First-principles data

With r2SCAN+rVV10, we obtain for C16H24Cl4CuN2 (C2, No. 5) a B/G of 2.48, a longitudinal sound velocity v_L of 3.34 km s⁻¹, a v_t of 1.71 km s⁻¹, a Debye-averaged speed of sound of 1.92 km s⁻¹, a Debye temp. of 262 K and a κ_ph,min of 0.79 W/(m K).

Calculations on Hf4C2S (R-3m, No. 166) with DFT (r2SCAN) yield a CIELAB lightness of 72, an a* (CIELAB colour) of 4, a CIE 1976 b* coordinate of 10 and a C*_ab of 10.

With DFT (r2SCAN), we obtain for Pa3CeK4N8 (R-3m, No. 166) a formation energy from the elements of -1.24 eV/atom.

With DFT (r2SCAN), we obtain for antiperovskite Co3FeN a formation energy from the elements of -0.01 eV/atom.